Computed values

Crystal	System	Method	Remark	Si 2p binding energy minus its mean over interior atoms of the silicon without the defect [eV]
SiO2-covered Si(001)	Si atom (bonded to 1 O at 1.64 Å and 3 Si at 2.34 to 2.43 Å; bonded to the added O; 0.7 Å into the Si from the interface) at a Si dangling bond (backed by three Si, a model of the Pb1 centre) with added OH (charge 0; 0.5 Å into the amorphous SiO2 from the interface) in a stack	r²SCAN ΔSCF on HSE06 geometries	atoms' shifts narrowly missed their lab check; one small model of the interface; the frozen core made Si's shifts 12% too large in test molecules	0.86